Compound & System & Functional & Remark & Result \\
\hline
SiO2 (amorphous, densified) & reaction Si-O + H2O → Si-OH + H-O of one molecule with one Si-O bond, one typical bond, r = 1.62 Å, θ(Si–O–Si) = 137°, nearest neighbors of attacked Si: 4 O, of leaving O: 2 Si & rev-vdW-DF2 on r²SCAN+rVV10 geometries & barely checked against measurements; the glass is a bond-switching model; other bonds change too; probably about 0.2 eV too low, to judge by coupled cluster on molecules; includes the molecule's move from another atom, where it may react more easily; the attacked bond doesn't fully break & activation barrier (from the molecule's lowest state beside the bond) 1.94 eV \\
Si(100)-2×1 with the dangling bond of every dimer atom saturated by one H & etch step (*Si)2(*SiH)SiF + HF(g) + H2O(g) → (*Si)2SiF2 + *SiH2 + H2O(g) (HF breaking the Si-Si dimer bond, with H2O as the proton's relay; biaxially strained by +2%), 1.23 nm² surface cell & rev-vdW-DF2//r²SCAN+rVV10 & r2SCAN+rVV10 missed its lab check on barriers; a higher saddle may lie on the way; the saddle covers only part of the step & activation barrier (from the adsorbed state) 0.98 eV; transition-state energy (relative to the separated reactants) 0.21 eV; reverse barrier (from the adsorbed products) 1.90 eV \\